DFT results

RPBE//rev-vdW-DF2 run on the reaction SiH3SiH2* → SiH3* + SiH2* on Si-terminated HfSi(210) (axes b < c < a) (remark: an adsorbate has partly split) finished: ETS − EIS, with the adsorbed reactant as initial state = 0.77 eV
r2SCAN+rVV10 run on bare rutile SnO2(110), ligand transfer O* + Hacnac → O-H* + acnac* (acnac = 4-iminopent-2-en-2-olate), which hands acnac to a top Sn atom (originally bonded to 5 O), 1.29 nm² cell (remark: sensitive to the slab's thickness) finished: equilibrium length of the newly formed N-Sn bond in the optimized product structure = 2.16 Å, equilibrium length of the newly formed H-O bond in the optimized product structure = 0.97 Å
LAK ΔSCF on r2SCAN geometries run on Ga-Zn-O in the amorphous phase (Ga:Zn at. ratio 2:1), O atom (neighbours Ga at 1.92 Å (which has 5 O), Ga at 1.94 Å (3 O), Zn at 2.02 Å (4 O), Zn at 2.08 Å (5 O); 2.94 Å from the defect) at an O vacancy holding two H (charge 0; as two H on metals; the missing O was bonded to 2 Ga and 2 Zn; nearest metals Ga at 2.2 Å, Ga at 2.4 Å, Zn at 2.5 Å, Zn at 2.6 Å and Ga at 3.6 Å) (remark: not checked against measurements; a learned potential made the glass) finished: ΔBE(O 1s) relative to the O mean in the defect-free film = -0.08 eV
r2SCAN ΔSCF on r2SCAN+rVV10 geometries run on In2O3(111) (bixbyite, clean surface), surface In atom (bonded to 5 O, and to F of the adsorbate; 1.0 Å below the adsorbate-free surface's top heavy atom; one of 2 alike) beside intact adsorbed MoF6, adsorbed at a surface density of 0.56 × 10¹⁴ per cm² (remark: its lab check passed, but had no case like this; partly dissociated, with a bond stretched by over 18%; at best metastable, as a reacted form is lower; a bond of the surface opens) finished: In 3d5/2 core-level shift with respect to the substrate line = 0.14 eV, In 3d5/2 initial-state shift vs. the substrate line = -0.06 eV, In 3d5/2 final-state shift vs. the substrate line = 0.20 eV
PBEsol run on otherwise H-passivated (110) surface of Si, band of the bend of SiH bonded to Ge and two Si (2 modes per cell) at the reacting site before the step Br* + H* → HBr(g) (at two bonded surface atoms (Ge-Br and Ge-H)), cell area 1.3 nm² (remark: not checked against measurements; rough, from few k-points) finished: in-plane infrared intensity Ix + Iy per cell = 690 km/mol
r2SCAN molecular dynamics run on initially bare TiN(100), then modified (added H: 11.2 per nm²), recoil ejection of TiH from the surface, kick along the outward normal to the group TiH as a whole, which has 4 Ti-N and 1 Ti-H bonds to the surface and whose Ti lies 2.67 Å below the highest atom, 0.71 nm² cell at 0 K, one trajectory after a recoil of 8.857 eV finished: normal kinetic energy of TiH at 8.8 fs = 7.89 eV, normal kinetic energy of TiH at 19.24 fs = 6.09 eV, normal kinetic energy of TiH at 29.63 fs = 4.35 eV, normal kinetic energy of TiH at 43.13 fs = 2.75 eV, normal kinetic energy of TiH at 59.63 fs = 1.77 eV, normal kinetic energy of TiH at 80.63 fs = 1.14 eV
HSE06 run on ordered Hf0.5Zr0.5O2 (space group Pc, No. 7), vacancy-strontium pair (V_O–Sr_Hf), polar orthorhombic phase, Hf and Zr in alternate (001) planes, charge +1, spin 1/2, on the O site with 2 Hf and 1 Zr at a mean 2.11 Å, about C1 symmetry, nucleus: O with 2 Zr at 2.07 to 2.09 Å, 1 O at 2.20 Å, 1 Sr at 2.65 Å and 1 Hf at 2.83 Å, with the most spin (remark: this charge is never the stable one) finished: p-orbital spin population in the atom's PAW sphere = 0.412 electrons
detailed balance with unit sticking on rev-vdW-DF2 run on AlHCl2 on Al-terminated NiAl(100) (remark: this method missed its lab check on binding energies) finished: log10 k_des (s⁻¹) at 200 °C = -9.8, log10 k_des (s⁻¹) at 300 °C = -5.2, log10 k_des (s⁻¹) at 400 °C = -2.0